Simulation summary

1. reaction SiH3SiH2SiH2* → SiH3SiH2* + SiH2* on Mo/Si-terminated tetragonal MoSi2(110): rev-vdW-DF2 Si–Si separation in the transition state of the bond undergoing scission 3.39 angstrom, magnitude of the imaginary vibrational wavenumber at the saddle point, slab kept rigid 111 1/cm, Bader charge on the adsorbate in the transition state (net) -0.71 e, ZPE correction to Ea,fwd -0.03 eV